When Ti6NaB10Sb2 (P-3m1) is calculated with r²SCAN+rVV10, the percentage of total facet area from the dominant form in the equilibrium morphology is 76 % and the Wulff shape elongation is 1.